Computed values

## Os4Tc4CN (P3m1)
r²SCAN results
V/N: 12 A^3/atom

## Tc2GaAlGe2 (P4mm)
r²SCAN results
V/N: 14 A^3/atom

## CdBiBa2O6 (R-3)
r2SCAN+rVV10 results
intraband plasma frequency for a-axis polarisation: 2.54 eV
b-axis plasma frequency: 2.54 eV
plasma energy along the c direction: 2.75 eV
largest principal plasma frequency: 2.75 eV

## SmCsSiS4 (P212121)
HSEsol results
E_form: -1.6 eV per atom